formula & symmetry & case & functional & calculated band gap [eV] \\
\hline
monoclinic In$_{3}$GaPAs$_{3}$ & Cm & (010) surface, 6.3 Å slab & GW (G0W0@PBEsol) & 1.30 \\